r²SCAN-D4//PBE0-D3(BJ) predicts that the gas-phase reaction Rh(EtCp)(chd) → Rh(EtCp) + chd (chd: 1,3-cyclohexadiene) (remark: not checked against measurements) has a 298 K enthalpy of reaction of 352.4 kJ mol⁻¹.
transition-state theory on optB88-vdW//r²SCAN+rVV10 predicts that the reaction [C12H28NSi]* + Hf(NMe2)4 → NMe2* + [C12H28NSi]Hf(NMe2)3* (Hf(NMe2)4 = tetrakis(dimethylamido)hafnium) at a full inhibitor layer of (dimethylamino)dimethyl(octyl)silane (bound by SiMe2(nOct)(NMe2) → SiC12H28N* + ½ H2; 1.3 per nm²) on pristine Cu(111) (A = 1.48 nm², P = 10 Pa) (remark: not checked against measurements; an unconfirmed saddle; the product can fall back, so it assumes a further step that takes 1 s; with estimated vibrations) has a log10(r_net / s⁻¹) per site at 150 °C, competing reactions neglected of -21.5, a log10(r_net / s⁻¹) per site at 250 °C, competing reactions neglected of -20.9 and a log10(r_net / s⁻¹) per site at 350 °C, competing reactions neglected of -20.5.
rev-vdW-DF2//r²SCAN+rVV10 gives the reaction O-H* + MoO2Cl2 → O-MoO2Cl* + HCl (first ligand exchange) on β-phase Ga2O3(010) surface after hydroxylation, with areal densities of 5.8 nm⁻² for terminal OH and 5.8 nm⁻² for bridging OH (cell cross-section 1.37 nm² parallel to the surface) (remark: not checked against measurements) a precursor-state adsorption energy before reaction (negative = bound) of -1.31 eV, a reaction energy with both reactants and products at infinite separation of -0.73 eV, a reaction energy at the most stable site found, from separated reactants to separated products of -0.89 eV, a reaction energy from separated reactants to adsorbed products, before desorption of -1.04 eV and a desorption energy of the gas-phase product of 0.31 eV.
transition-state theory on r²SCAN-D4//PBE0-D3(BJ) predicts that the gas-phase reaction Pb(NEtMe)2 → Pb(NHMe)(NEtMe) + C2H4 (remark: not checked against measurements) has a log10 of the high-pressure-limit rate constant in s⁻¹ at 200 °C of -12.6, a log10 of the high-pressure-limit rate constant in s⁻¹ at 300 °C of -8.1 and a log10 of the high-pressure-limit rate constant in s⁻¹ at 400 °C of -4.8.
r²SCAN-D4//ωB97X-D3(BJ) predicts that the encounter complex of SiH2I2 and SiH2 preceding the gas-phase insertion that yields SiH3SiHI2 (spin-zero state) (remark: not checked against measurements) has a ΔH_298 with respect to the isolated reactants of -67.4 kJ mol⁻¹.
GGA-PBEsol predicts that perovskite BaSnO3 ((110) film at -2% biaxial strain, space group Imma, pseudocubic axes a ≤ b, single domain at 0 K and fixed strain) (remark: not checked against measurements; functionals give different space groups) has a static relative permittivity εr (lowest principal value) of 17.4, an intermediate principal component of the diagonalized static dielectric tensor of 19.3 and a largest principal static dielectric constant of 19.3.
HSE06 ΔSCF on r²SCAN+rVV10 geometries gives a C atom (bonded to 3 H and C) of gaseous trifluoroacetylacetone (enol) (Htfac) (isolated molecule) a C 1s CEBE (vs. vacuum, calibrated to one measured line) of 291.75 eV and a C 1s binding energy shift relative to C bonded to 4 H in gas-phase CH4 of 0.91 eV.
r²SCAN+rVV10 gives the reaction SiMe3(NMe2) → SiC5H15N(H)* (in which the surface's O-H bond parts, with what it took from the surface in brackets; SiMe3(NMe2) = (dimethylamino)trimethylsilane) on amorphous WO3 with 4.1 × 10¹⁴ OH/cm² (model of W native oxide) (cell footprint 1.46 nm²) (remark: one patch of a glass that a learned potential made) a newly formed N-H bond length in the product of 1.06 Å.